AsGe2Mn3Pd3 [P-62m, No. 189] | DFT-r2SCAN | atomic volume: 15.6 Å³ per atom
Br3CaISr [P21, No. 4] | DFT-r2SCAN | atomic volume: 33.9 Å³ per atom
Fe3GeTe2 [P63/mmc] | DFT-PBE | atomic volume: 20.3 Å³ per atom
B2Be2Nb3 [Immm, No. 71] | DFT-r2SCAN | atomic volume: 11.4 Å³ per atom